We ran DFT (r2SCAN+U) on O3 V1 Zn1 [C2/c] (start: r²SCAN+U) and found that its energy gap E_g of the r²SCAN+U calculation used as input to G₀W₀ is 0.39 eV.